Crystal, Case, Method, Remark, Result
Ti substituting for Al at the Σ5 (310)[001] symmetric tilt grain boundary in CsCl-type RuAl, one solute atom per 0.84 nm², r2SCAN, not checked against measurements, "minimum segregation energy over all sites, relative to a substitutional site in bulk RuAl (negative if bound) 0.12 eV"
sulfur on Al sites in the RuAl(110) / Si-terminated 3C-SiC(111) coincidence interface, "substitutional on Al (1.4 Å from the interface plane, one solute per 1.64 nm²), 13:20 commensurate cells, misorientation 16.1°, SiC strains 0.8% and -1.3%", r2SCAN, "not checked against measurements; an idealized interface, with no sites tried inside the SiC; the host has moments that may be an artifact", segregation energy from substitutional solution in the RuAl bulk (negative when the solute is bound) -1.07 eV